| formula | symmetry | system | method | remark | result |
|---|---|---|---|---|---|
| gaseous CF2Br2 | - | name: dibromodifluoromethane | G0W0@ωB97X-D3(BJ)//ωB97X-D3(BJ) | not checked against measurements | binding energy of occupied level 10 counted down from the HOMO, degenerate levels counted once 20.2 eV; binding energy of occupied level 11 counted down from the HOMO, degenerate levels counted once 22.7 eV; binding energy of occupied level 12 counted down from the HOMO, degenerate levels counted once 25.7 eV; binding energy of occupied level 13 counted down from the HOMO, degenerate levels counted once 26.9 eV; binding energy of occupied level 14 counted down from the HOMO, degenerate levels counted once 38.7 eV; binding energy of occupied level 15 counted down from the HOMO, degenerate levels counted once 40.5 eV |
| gas-phase reaction Cu(Me-amd) + H → Cu(CH₃NC(CH₃)NCH₂) + H₂ | - | Me-amd: N,N'-dimethylacetamidinate | ωB97M-V//ωB97X-D3(BJ) | this method missed its lab check on activation energies | activation enthalpy ΔH‡ at 298 K for the doublet pathway from isolated reactants -69.5 kJ/mol |
| monoclinic HfO₂ | P2₁/c, no. 14 | Ni interstitial, net spin 1 μB at charge -1 and 0 μB at charge -2 | HISS | one charge is never the lowest (negative U); this method missed its lab check | (-/2-) charge transition level above the VBM 5.92 eV; (-/2-) charge transition level below the CBM 0.65 eV |
| the reactant complex of the gas-phase reaction WCl5 + cyclo[OSiH2OSiH2OSiH2OSiH2] → W(OSiH2OSiH2OSiH2OSiH2Cl)Cl4 | - | doublet; second reactant: a molecular model of a siloxane ring of four Si; surface modeled: silica | ωB97X-D3(BJ) | - | S_rel (298 K, 1 bar, separated reactants as zero) -192.8 J/(mol K); q_Hirshfeld (first reactant fragment) -0.05 e; excess of spin-up over spin-down electrons on the first reactant's atoms 0.98 |
| am-Ga₂O₃ | - | O atom (neighbours Ga at 1.85 Å (which has 5 O), Ga at 1.89 Å (4 O), Ga at 1.90 Å (5 O); 2.39 Å from the defect) at an O vacancy (charge +2; the missing O was bonded to 4 Ga; nearest metals Ga at 2.0 Å, Ga at 2.1 Å, Ga at 2.5 Å, Ga at 2.7 Å and Ga at 3.1 Å) | r²SCAN | such values missed their lab check; a learned potential made the glass | nuclear quadrupole coupling constant C_Q of ¹⁷O 5.69 MHz; EFG asymmetry parameter η 0.09 |
| decomposition CH₃OH* → CH₃* + OH* at 1.7 (Cp) nm⁻² precoverage on Rh(211) | - | 1.78 nm² cell | harmonic transition-state theory on r²SCAN+rVV10//rev-vdW-DF2 | the same calculation in rev-vdW-DF2 missed its lab check on clean surfaces' barriers; the layer rearranges into a higher form than its reference, and a lower one may exist; the search may have missed a lower arrangement of the layer; the slab's lower magnetic state isn't used | base-10 logarithm of the forward reaction rate constant in s⁻¹ at 200 °C -3.4; base-10 logarithm of the forward reaction rate constant in s⁻¹ at 300 °C -0.5; base-10 logarithm of the forward reaction rate constant in s⁻¹ at 400 °C 1.6; log10 k_b (s⁻¹ per site, unit coverages) at 300 °C -11.1; log10 of the probability of reaction per impinging gas molecule at 300 °C, provided the layer does not block it -9.6 |
| amorphous In-Ga-Zn-O (In:Ga:Zn = 5:1:6) | - | In atom (neighbours O at 2.04, 2.08, 2.12, 2.25 and 2.25 Å; nearest metal Zn at 3.03 Å; 4.82 Å from the defect) at an O vacancy holding one H (charge 0; as H on metal; the missing O was bonded to 2 In and 2 Zn; nearest metals In at 1.6 Å, In at 2.1 Å, Zn at 2.3 Å, Zn at 3.1 Å and Zn at 3.5 Å) | HSE06 on r²SCAN geometries | not checked against measurements; a learned potential made the glass; it may ionize in a larger cell; this method's Ga and In couplings were 30 to 70% too small in two measured radicals; the isotropic part lacks core polarization; this form is never the stable one in HSE06 | isotropic hyperfine interaction with the indium-115 nucleus 69.2 MHz; ¹¹⁵In hyperfine interaction along the principal axis of weakest coupling 67.4 MHz; ¹¹⁵In A-tensor principal value (middle by absolute value) 67.4 MHz; principal value of A(¹¹⁵In) with the largest magnitude 72.8 MHz |
| N_O with added H near the a-SiO₂/a-InGaZnO₄ interface | - | 3.0 Å into the amorphous InGaZnO4 from interface 1 | HISS | one site in one model; includes a wider rearrangement of the stack; an unsure charge correction; the passivant doesn't stay bonded at the defect; not checked against measurements | E_b(H) at constant q = +5 (vs. free H atom, E_b > 0 means bound) 3.08 eV; H binding energy with E_F at the valence band edge of a-InGaZnO₄ (free-atom reference, positive = bound) 6.18 eV; E_b(H) at E_F = midgap of a-InGaZnO₄ (vs. free H atom, E_b > 0 means bound) 4.40 eV |
| anatase (TiO₂) | - | substitutional Mn on the Ti site, charge +1, spin 2, about Cs symmetry | PBEsol on HSE06 geometries | a lower, rearranged state exists; a state with opposed spins is lower; the ground state is unsure; not a gapped ground state in this method | total net spin on manganese atoms 2.59 electrons; total net spin on oxygen atoms 1.34 electrons; total net spin on titanium atoms 0.07 electrons |
| hydroxylated (101) surface of α-cristobalite SiO₂, 4.9 OH nm⁻², all single silanols | - | reaction O-Mn(EtCp)* + N2H4 → O-Mn(NHNH2)* + EtCpH (co-reactant's ligand exchange; following O-H* + Mn(EtCp)2 → O-Mn(EtCp)* + EtCpH; the grafted Mn is bonded to one O and one OH of the surface), 1.63 nm² cell | transition-state theory on RPBE//r²SCAN+rVV10 | r2SCAN+rVV10 missed its lab check on barriers | common logarithm of the rate constant in s⁻¹ for the adsorbed reactant to cross the barrier at 300 °C 5.3; common logarithm of the rate constant in s⁻¹ for the adsorbed reactant to cross the barrier at 400 °C 6.3 |
| CH₃ adsorbed on O-precovered Mo(110) with 10.7 O atoms per nm² | - | 1.12 nm² cell | RPBE//rev-vdW-DF2 | the same calculation in rev-vdW-DF2 missed its lab check on clean surfaces; the layer has a lower arrangement that the search missed | adsorption energy, with more negative values meaning stronger binding -1.66 eV |
| ordered Hf₀.₅Zr₀.₅O₂ | Pc, no. 7 | La–Y defect pair (La_Zr–Y_Hf), an ordered alloy, in its lowest form at each charge | HSE06 | not checked against measurements | relaxation volume in charge state 0 20.9 Å3; biaxial strain coefficient of the formation energy, (001) plane, tensile strain positive, charge state q = 0 -314 meV/%; formation energy change per unit tensile strain under [100] uniaxial stress, defect charge 0 -99 meV/% |